DFT (PBEsol) gives ordered Cd0.2Hg0.8Se0.6Te0.4 [Imm2, orthorhombic] (under biaxial strain of +1.6% in the (001) plane, other dimensions fixed) (remark: without LO-TO splitting) a highest Γ-point phonon frequency of 157 1/cm. r²SCAN+SOC gives SnInI3 [C2/m, monoclinic] an atomic volume of 41.9 Å³ per atom. DFT (PBEsol) gives GeS2 [I-42d, tetragonal] (uniaxial strain ∥ [110]: -1.2%) a calculated band gap Eg of 2.34 eV. In experiments on unstrained GeS2 (amorphous), the optical gap is 3.15 eV. MACE-MPA-0 (machine-learned potential) gives InCuZr [F-43m, cubic] a GH of 45.17 GPa, a Young's modulus E in the Hill approximation of 116.0 GPa, an elastic stiffness c11 of 155.7 GPa, an elastic stiffness c12 of 56.52 GPa, an elastic stiffness c44 of 42.43 GPa and a Poisson's ratio (Hill) of 0.284.